Calculated properties

| formula | space group | system | functional | calculated band gap [eV] | measured |
|---|---|---|---|---|---|
| Rb3CrF6 | Fm-3m | - | HSE06 | 6.00 | - |
| LaAg₈Te₆ | R3̄ | (101̄1) surface plane, 12.6 Å film | HSE06 | 0.00 | - |
| CaMg5Y4 | P4/mmm | (110) surface, 10.7 Å film | PBEsol | 0.00 | - |
| NaIrS₂ | P3̄m1 | (101̄0) surface plane, 15.7 Å film | HSE06 | 1.21 | - |
| AuRhO2 | P63/mmc | (10-10) surface, 13.3 Å film | HSE06 | 1.00 | - |
| Ca₂SiO₄ | C2/c | - | HSE06 | 6.21 | - |
| In₂GaP₂Sb | I4̄m2 | (100) surface plane, 4.2 Å film | HISS | 1.44 | - |
| ScCuO₂ | Cmcm | - | HSE06 | 3.69 | ScCuO2 (phase not stated): optical gap = 3.3 eV |